According to r2SCAN + T-matrix and Boltzmann transport, Sr on Si's site in 4H-SiC (P63mc) (4H polytype, quasi-cubic (k) Si site, charge -2, no free-carrier scattering, 1e20 defects/cm³, averaged over directions) (remark: this method missed its lab check on dopants that give free carriers; the defect's scattering is probably a little low; may not be converged in the phonon mesh) has a lattice thermal conductivity at 300 K (with only the defect's force-constant change) of 172 W/(m K).